Calculated properties

In5GaNP4As [R3] by WC (remark: doubtful: it includes the strain energy of another functional's geometry) -> formation energy referenced to the R3 phases of In6NP4As and Ga6NP4As -13.11 meV atom⁻¹